Calculated properties

[PBE] Ga2NAs (space group P3m1), (11-20) surface, 7.1 Å film (remark: doubtful: it includes the strain energy of another functional's geometry): surface energy σ = 0.13 J/m²
[PBEsol] LuRu3B2 (space group P6/mmm): cell parameter a = 5.417 Å, unit-cell parameter c = 2.993 Å, theoretical density = 10.91 g/cm^3, average nearest-neighbor distance ⟨d_NN⟩ = 2.302 Å, mean Ru–neighbor distance (4 nearest neighbors) = 2.164 Å; vs lab value: a = 5.454 Å (hexagonal CeCo3B2 type)
[r2SCAN] Bi2GaSbTe6 (space group Cm): formation energy from the elements = 0.00 eV atom⁻¹
[PBE0] zinc-blende boron phosphide: calculated energy gap = 2.88 eV; vs lab value: band gap 2.0 eV (adamantine, 300 K)